Computed values

Formula, Symmetry, System, Method, Remark, Result
TaIr3, P63/mmc, -, DFT-PBE, -, formation energy per atom -0.68 eV per atom
CaAuPb, "F-43m, No. 216", -, DFT-r2SCAN, -, mean atomic volume 27.5 Å³/atom
PaURu2, F-43m, -, DFT-PBE, -, magnetic moment 0.00 μ_B/atom
Cs2Sn4Se9, "C2, No. 5", -, GLLB-SC, -, calculated GLLB-SC direct–fundamental gap difference 0.00 eV
V4CN3, "Pm-3m, No. 221", non-spin-polarized, DFT-r2SCAN, -, D_calc 6.17 g/cm3; cohesive energy 6.08 eV per atom; electronic density of states at the Fermi level N(E_F) 0.742 per eV per atom
TlBO3, "R-3c, No. 167", -, DFT-HSE06, -, calculated minimum vertical gap between the valence and conduction bands 2.79 eV
NiMnCrO4, Imma, -, r2SCAN+U, the magnetic order is undecided, magnetic moment 0.71 μ_B/atom
CuMnVO5, "C2/c, No. 15", -, r2SCAN+U, -, D_calc 4.37 g/cm3; decomposition energy ΔE_d (compound minus competing phases) 43 meV/atom
MgZn2MnO4, "P3m1, No. 156", -, r2SCAN+U+rVV10, -, magnetic moment 0.00 μ_B/atom
LuCoO3, "P-3m1, No. 164", -, r2SCAN+U, the magnetic order is undecided, maximum local moment m_max 1.90 μB; volume magnetization μ_0M 0.00 T; absolute DOS spin polarization at E_F 0.0 %; ferromagnetic stabilization energy relative to the lowest competing magnetic order -1 meV per magnetic atom
Cu3(AsO4)2, "P-1, No. 2", -, DFT-r2SCAN, -, current spin polarization P (maximized over direction) 0.0 %; largest altermagnetic band splitting 0.00 eV; mean altermagnetic band splitting 0.000 eV
ZnTe, "P4_2/mnm, No. 136", -, r2SCAN+rVV10, -, magnetic moment 0.00 μ_B/atom
Mn7O8(AsO4), P-4m2, -, DFT-r2SCAN, -, formation energy per atom -1.80 eV per atom
Cu3TaTe4, "P-43m, No. 215", -, r2SCAN+rVV10, -, D_calc 7.12 g/cm3; decomposition energy ΔE_d (compound minus competing phases) -70 meV/atom; cohesive energy 4.14 eV per atom
CuMn2Ti2O6(OH)4, "P2_1/c, No. 14", -, PBE0, -, calculated minimum vertical gap between the valence and conduction bands 4.20 eV; D_calc 4.22 g/cm3
AlSbO4, "I4_1md, No. 109", -, DD-r2SCANH with spin-orbit coupling, -, calculated band gap E_g 4.97 eV